crystal, space group, theory, bulk modulus [GPa], experiment
Ni6Pd3Fe2Mn, "Pmm2, #25", PET-OMat-S (machine-learned potential), 164, -
Ga4AsN3, "P-43m, #215", DFT (PBEsol), 137, -
simple cubic bismuth, "Pm-3m, #221", optB88-vdW, 47, Bi (R-3m): bulk modulus 31.3 GPa (cast)
CrMoW2C4, "Cm, #8", PET-OMat-S (machine-learned potential), 344, -